Calculated properties

We ran r²SCAN+rVV10 on the reaction In-O + HF → In-F + H-O of one molecule with one In-O bond in amorphous InGaZnO4 (at one 2.26 Å bond picked as typical, with the attacked In bonded to 6 O, and the leaving O to 2 Zn and 2 In at angles of 90°, 99° and 132° to the bond) (remark: this method missed its lab check on reaction energies; a learned potential made the glass; other bonds change too; the search is unsure in glasses with a metal; the molecule falls apart with no barrier) and found that its reaction energy ΔE referenced to the isolated molecule and the bare glass, negative if favorable is 0.15 eV.
When vacancy-assisted Sb migration in OsAl (space group Pm$\bar{3}$m) (on the Os sublattice, in a pair with one Os vacancy) is calculated with optB86b-vdW on r²SCAN geometries (remark: not checked against measurements), the vacancy–solute binding energy, positive for attraction is 0.28 eV.
We ran HSE06 on a C–Ti defect pair (C$_{Si}$–Ti$_{Si}$) in β-Si$_{3}$N$_{4}$ (charge -3, spin 1/2, about C1 symmetry, nucleus: Si with 4 N at 1.67 to 1.76 Å, 3.03 Å from the atom with the most spin) (remark: the isotropic part lacks core polarization) and found that its weakest principal silicon-29 hyperfine coupling is -23.9 MHz, its middle principal silicon-29 HFC value by magnitude is -24.4 MHz and its ²⁹Si A-tensor eigenvalue of greatest magnitude is -26.5 MHz.
We ran r²SCAN+rVV10 on the etch step (*O)3Si(CH3) + HCl(g) → (*O)2SiCl(CH3) + *OH (HCl breaking the Si-O back bond) on α-cristobalite SiO2(101) with 4.9 Si-CH3 per nm² (1.63 nm² cell) (remark: charges from the smooth valence density) and found that its net Bader charge on the O atom involved in the reaction at the transition state is -1.49 e, its net Bader charge on the Si atom involved in the reaction at the transition state is 3.03 e, its net Bader charge on the Cl atom involved in the reaction at the transition state is -0.77 e and its net Bader charge on the H atom involved in the reaction at the transition state is 0.67 e.
We ran CCSD(T) with measured sublimation enthalpies on the reaction PtF6(g) + 3 Zn(C2H5)2(g) → Pt(s) + 3 Zn(g) + 6 C2H4(g) + 6 HF(g) and found that its heat of reaction at 298 K (ΔH) is -5.08 eV.
When Ca diffusion along the Σ5 (210)[001] symmetric tilt grain boundary in fcc Rh is calculated with RPBE (remark: the same calculation in r2SCAN missed its lab check), the activation energy for migration of the Ca–vacancy pair on Rh sites along [001] is 2.64 eV and the activation energy for migration of the Ca–vacancy pair on Rh sites along [1$\bar{2}$0] is 3.01 eV.
We ran r²SCAN+rVV10//rev-vdW-DF2 on EtCp adsorbed on Ni/Si-terminated NiSi(111) precovered with 1.9 (EtCp) per nm² (A = 1.54 nm²) (remark: the same calculation in rev-vdW-DF2 missed its lab check on clean surfaces) and found that its formation energy with CH$_{4}$(g) and H$_{2}$(g) as reference states is 6.07 eV.
We ran G0W0@ωB97X-D3(BJ)//ωB97X-D3(BJ) on gaseous CdCl2 (name: cadmium dichloride) and found that its binding energy of occupied level 1 counted down from the HOMO, degenerate levels counted once is 11.5 eV.
We ran r²SCAN+rVV10//rev-vdW-DF2 on the reaction dmap* → CH3N(CH2)CH2CH(CH3)O* + H* on Al/Cu-terminated θ-CuAl2(101) (dmap: 1-dimethylamino-2-propoxide) (remark: not checked against measurements; the surface itself rearranges) and found that its reaction energy for separately adsorbed reactants and products is 0.41 eV.
When gaseous GeCl2(OtBu) (name: (tert-butoxo)dichlorogermanium) is calculated with binary-encounter-Bethe (BEB) theory on G0W0 levels//ωB97X-D3(BJ) (remark: not checked against measurements), the electron-impact TICS at 10 eV is 0.0714 Å², the electron-impact TICS at 12 eV is 0.436 Å², the electron-impact TICS at 15 eV is 2.81 Å², the electron-impact TICS at 20 eV is 8.14 Å², the electron-impact TICS at 30 eV is 15.7 Å² and the electron-impact TICS at 50 eV is 21.8 Å².
We ran LAK on r²SCAN geometries on a Zn atom (bonded to 4 O; 3.97 Å from the defect) at an O vacancy holding one H (charge -1; as H on metal; the missing O was bonded to 3 In; nearest metals In at 1.7 Å, In at 2.3 Å, In at 2.5 Å, In at 3.0 Å and In at 3.0 Å) in amorphous indium zinc oxide with an atomic In:Zn ratio of 2:1 (remark: such values missed their lab check; a learned potential made the glass; the structure isn't a minimum in HSE06; it may ionize in a larger cell; metals trap two of the electrons, and in HSE06 such forms are almost never as stable as charge +1) and found that its ⁶⁷Zn NMR quadrupolar coupling parameter C_Q is -19.8 MHz.
We ran HSE06 on O vacancy in the vicinity of the a-InGaZnO$_{4}$/a-SiO$_{2}$ interface (model no. 2) (a-SiO$_{2}$ side of interface 1, d = 0.4 Å) (remark: one site in one model; includes a wider rearrangement of the stack; an unsure charge correction; this method missed its lab check) and found that its (+2/0) charge transition level above the VBM of amorphous InGaZnO$_{4}$ is 1.63 eV.
When the reaction Sc(OH)2* + F* → Sc vacancy + ScF(OH)2(g) at a top Sc atom (originally bonded to 5 F) on five-coordinate site of ScF$_{3}$(100) (cell area 1.62 nm²) is calculated with r²SCAN+rVV10 (remark: not checked against measurements; includes a rearrangement of the surface; the vacancy's form may be peculiar to r2SCAN+rVV10), the desorption energy of the volatile etch product is 5.69 eV.
We ran HSE06 on W on Hf's site next to Y on Hf's site in HfZrO4 (space group Pc) (polar orthorhombic phase, Hf and Zr in alternate (001) planes, charge 0, spin 1/2, about C1 symmetry, nucleus: O with 1 W at 2.07 Å, 2 Zr at 2.17 to 2.33 Å and 1 Hf at 2.29 Å, 2.07 Å from the atom with the most spin) and found that its isotropic hyperfine parameter a for ¹⁷O is 0.74 MHz, its electron–nuclear dipolar coupling constant T for ¹⁷O (A∥ = A$_{iso}$ + 2T) is -4.95 MHz, its e²qQ/h for ¹⁷O is -2.16 MHz, its asymmetry parameter η is 0.71, its spin-up minus spin-down electron count in the atom's Voronoi cell is 0.039 electrons and its N$_{p}$↑ − N$_{p}$↓ in the atom's PAW sphere is 0.011 electrons.
We ran RPBE on cobalt substituting for silicon at the Σ5 (310)[001] symmetric tilt grain boundary in fluorite NiSi$_{2}$ (solute concentration at the boundary of 1 atom/0.92 nm²) (remark: not checked against measurements; a lower, rearranged form isn't counted; the fracture surfaces are metastable; the cut leaves faces that lie above the crystal's plain ones) and found that its Rice-Wang strengthening energy per solute atom (positive = strengthening, negative = embrittling), solute in its most stable site on either fracture surface is 0.09 eV.
When an adatom of Ag on free-standing monolayer 1T-HfS2 is calculated with dielectric-dependent range-separated hybrid r²SCAN (remark: a shallow level, mostly set by the cell's size; depends on the cell's size; such values missed their lab check), the (+1/0) charge transition level above the VBM is 2.38 eV, the (+1/0) charge transition level below the CBM is 0.68 eV and the absolute (+1/0) transition level (vacuum level = 0) is -5.12 eV.
When a Ga atom (neighbours O at 1.79, 1.90, 1.90 and 1.94 Å; nearest metal Ga at 3.09 Å; 4.75 Å from the defect) at an O vacancy (charge +1; the missing O was bonded to 2 Ga and 1 Zn; nearest metals Ga at 1.7 Å, Ga at 1.7 Å, Zn at 2.1 Å, Zn at 3.6 Å and Zn at 3.8 Å) in amorphous Ga-Zn oxide (Ga:Zn = 2:1) is calculated with HSE06 on r²SCAN geometries (remark: not checked against measurements; a learned potential made the glass; this method's Ga and In couplings were 30 to 70% too small in two measured radicals; the isotropic part lacks core polarization; this form is never the stable one in HSE06), the isotropic hyperfine parameter for ⁶⁹Ga is 22.8 MHz, the ⁶⁹Ga hyperfine tensor eigenvalue closest to zero is 21.4 MHz, the gallium-69 principal hyperfine parameter A of intermediate magnitude is 21.6 MHz and the ⁶⁹Ga hyperfine principal value (largest in magnitude) is 25.3 MHz.
We ran HSE06-D3(BJ)//r²SCAN+rVV10 on a neutral Sb atom on N's site in clean InN(0001) surface with indium adatoms in a (2×2) arrangement (surface supercell of 1.30 nm²) (remark: r2SCAN+rVV10 missed its lab check; includes a rearrangement of the surface) and found that its segregation energy from layer 6 to layer 4, negative if favorable is -0.46 eV.
When an In atom (bonded to 6 O; 3.74 Å from the defect) at an O vacancy (charge 0; the missing O was bonded to 3 In and 1 Ga; nearest metals In at 1.6 Å, In at 2.0 Å, Ga at 2.4 Å, In at 2.4 Å and In at 3.7 Å) in amorphous indium gallium oxide with an atomic In:Ga ratio of 1:1 is calculated with r2SCAN (remark: not checked against measurements; a learned potential made the glass; with the core hole its sign may differ), the initial-state In 1s core-level binding energy shift relative to the In average in the defect-free film is 0.24 eV and the In 1s binding energy shift without final-state effects, relative to the same atom in the absence of the defect is 0.03 eV.
We ran r2SCAN on V_Ga near the interface of pseudomorphic Al$_{0.5}$Ga$_{0.5}$N on GaN(0001) (interface 2: N-polar GaN(000$\bar{1}$) in contact with Al$_{0.5}$Ga$_{0.5}$N, site 1.0 Å into Al$_{0.5}$Ga$_{0.5}$N with 4 N neighbours) (remark: one site in one model; one charge is only metastable; the defect moves or rebonds away from this site; a broken-symmetry spin state; the same calculation in HSE06 missed its lab check) and found that its trap energy E$_{T}$ − E$_{V}$ for the +2/+1 transition, with respect to the GaN valence band is -0.58 eV.
When an isolated Mg atom on TiN(111) precovered with 1 ML of NH at the next-layer N positions is calculated with transition-state theory on rev-vdW-DF2 with r²SCAN+rVV10's prefactor (remark: the same calculation in r2SCAN+rVV10 missed its lab check on barriers; an idealized termination), the Γ$_{hop}$ per path in the easiest direction at 25 °C is 890 s⁻¹, the Γ$_{hop}$ per path in the easiest direction at 100 °C is 88000 s⁻¹, the Γ$_{hop}$ per path in the easiest direction at 250 °C is 1.6e+07 s⁻¹ and the Γ$_{hop}$ per path in the easiest direction at 400 °C is 3e+08 s⁻¹.
We ran PBEsol ΔSCF on r²SCAN geometries on a Be–O defect pair (Be$_{Si}$–O$_{C}$) in 4H-SiC (4H polytype, charge 0, on the C site with 4 Si at 1.88 to 1.90 Å and the Si site with 4 C at 1.88 to 1.89 Å, atom: Si with 3 C at 1.85 to 1.86 Å and 1 O at 1.86 Å, 1.9 Å from the defect) (remark: such values missed their lab check; the frozen core may make Si's shifts 10 to 20% too large) and found that its Si 2p core-level shift relative to the same site in the perfect crystal is 1.05 eV and its Si 2p BE shift referenced to the mean over Si sites in the pristine host is 1.02 eV.
We ran PBEsol on the 8-formula-unit BaZrO$_{3}$ perovskite supercell with 1 Ga substituted for Zr and 1 F for O (stress-free P1 cell, most stable ordering found, pseudocubic frame with a ≤ b ≤ c) (remark: not checked against measurements; functionals disagree on whether it's polar; its symmetry isn't settled; includes local shifts around the defects) and found that its mean Zr polar displacement ⟨u$_{a}$⟩ is 0.000 Å, its avg. Zr polar shift ∥ b is 0.000 Å and its mean Zr polar displacement ⟨u$_{c}$⟩ is 0.027 Å.
When an ordered monolayer of the carboxylic acid C13H10O2 (R-COOH → RCOO* + H*, R = biphenyl-4-yl, H* on a surface anion) on bare rutile SnO2(110) (3.11 molecules per nm², 2 per cell) is calculated with optB88-vdW on rev-vdW-DF2 geometries (remark: this kind of calculation missed its lab check; sensitive to the slab's thickness; such changes were mostly too negative), the work function change upon coating (vacuum level shift, no band bending) is -2.12 eV.